SG4 predicts that the (110) surface of LaGa4Al in Cmcm (4.3 Å film) has an E_vac − EF of 3.25 eV.
HSE03 gives the (101) face of tetragonal Zn4Pt5W in #123 (8.3 Å thin film) a calculated band gap Eg of 0.00 eV.
r2SCAN+SOC predicts that Mo_V^{0} in rhombohedral MoVTaC2 in #160 (35 atoms per supercell, pure elements as reference) has a formation energy E_f of 1.36 eV.
BLYP gives a neutral Mo vacancy in WMoGe4 in Cmmm (36-atom cell) a D(E) averaged from about 0.4 eV below to about 0.4 eV above EF of 0.231 states/eV per atom.
DFT (PBEsol) predicts that Ir_V in α-V2Zn3O8 (1-in-4 replacement) has an energy of substitution of 8.54 eV.
r2SCAN+SOC gives Ag_Ir in tetragonal Ir2RuNb in #123 (1-in-16 replacement) a D(E) averaged from about 0.4 eV below to about 0.4 eV above EF of 0.648 states/eV per atom.
r2SCAN meta-GGA predicts that O_i^{0} in trigonal Li14P2N6O3 in #147 (25-site supercell) has a calculated largest energy gap near the Fermi level of 4.499 eV and a calculated energy of the lowest unoccupied state relative to the highest occupied state of 4.499 eV.
r2SCAN meta-GGA predicts that Hf_Ta (13-fold site) in tetragonal MnTa3 in #123 (1-in-24 replacement) has an energy of substitution of 0.31 eV.